formula; case; method; remark; result
H-capped Si(110) (one H per first-layer Si) functionalized with 7.2 F per nm² by displacement of H; recoil ejection of F from the surface, kick along the outward normal to the F atom, which has 1 F-Si bond to the surface and lies 0.03 Å below the highest atom, 1.25 nm² cell at 0 K; RPBE on r²SCAN geometries; the same calculation in r2SCAN missed its lab check on differences between elements' cohesive energies; frozen-atom removal energy (to take neutral F far away with every atom frozen) 5.41 eV
bare bixbyite In2O3(111); recoil ejection of O from the surface, kick along the outward normal to the O atom, which has 3 O-In bonds to the surface and is outermost, 1.78 nm² cell at 0 K; r²SCAN; "not checked against measurements; not converged with the k-mesh"; frozen-atom removal energy (to take neutral O far away with every atom frozen) 5.96 eV
clean Ge(100)-p(2×2) buckled-dimer surface after addition of 3.1 Cl atoms per nm²; recoil ejection of GeCl from the surface, kick along the outward normal to the group GeCl as a whole, which has 3 Ge-Ge bonds to the surface and whose Ge lies 2.03 Å below the highest atom, 1.28 nm² cell at 0 K; r²SCAN; this method missed its lab check on differences between elements' cohesive energies; frozen-atom removal energy (to take neutral GeCl far away with every atom frozen) 4.70 eV
hydroxylated monoclinic HfO2(-111), with 2.3 terminal OH, 2.3 bridging OH and 2.3 H2O per nm²; recoil ejection of Hf from the surface, kick along the outward normal to the Hf atom, which has 6 Hf-O bonds to the surface and lies 2.31 Å below the highest atom, 1.31 nm² cell at 0 K; RPBE on r²SCAN geometries; not checked against measurements; frozen-atom removal energy (to take neutral Hf far away with every atom frozen) 22.30 eV
clean Cu(111) + 9.1 Cl/nm²; recoil ejection of Cu from the surface, kick along the outward normal to the Cu atom, which has 9 Cu-Cu and 3 Cu-Cl bonds to the surface and lies 1.60 Å below the highest atom, 0.66 nm² cell at 0 K; RPBE on r²SCAN geometries; the same calculation in r2SCAN missed its lab check on differences between elements' cohesive energies; frozen-atom removal energy (to take neutral Cu far away with every atom frozen) 3.31 eV
bare (0001) surface of β-Si3N4 in a reconstructed form; recoil ejection of Si from the surface, kick along the outward normal to the Si atom, which has 4 Si-N bonds to the surface and lies 0.61 Å below the highest atom, 1.50 nm² cell at 0 K; HSE06 on r²SCAN geometries; not checked against measurements; frozen-atom removal energy (to take neutral Si far away with every atom frozen) 14.87 eV
clean Al(100) + 18.9 F/nm²; recoil ejection of F from the surface, kick along the outward normal to the F atom, which has 1 F-Al bond to the surface and lies 0.01 Å below the highest atom, 1.27 nm² cell at 0 K; RPBE on r²SCAN geometries; the same calculation in r2SCAN missed its lab check on differences between elements' cohesive energies; frozen-atom removal energy (to take neutral F far away with every atom frozen) 6.91 eV
initially bare Mo(110), then modified (added H: 10.7 per nm²); recoil ejection of Mo from the surface, kick along the outward normal to the Mo atom, which has 10 Mo-Mo and 3 Mo-H bonds to the surface and lies 1.06 Å below the highest atom, 0.84 nm² cell at 0 K; PBEsol on r²SCAN geometries; the same calculation in r2SCAN missed its lab check on differences between elements' cohesive energies; frozen-atom removal energy (to take neutral Mo far away with every atom frozen) 9.64 eV